First-principles data

tetragonal BeZnSi2P4 (I-4), O-on-P substitution
functional: r2SCAN with HSE06 band edges
(+/0) defect level above the top of the valence band: 1.39 eV
(+/0) defect level below the bottom of the conduction band: 0.58 eV
(0/-) defect level above the top of the valence band: 1.40 eV
(0/-) defect level below the bottom of the conduction band: 0.57 eV

Tl3VSe4 (I-43m), Ce on Tl's site
functional: r2SCAN+rVV10 with HSE06 band edges
(0/-) defect level above the top of the valence band: 1.63 eV
(0/-) defect level below the bottom of the conduction band: 0.68 eV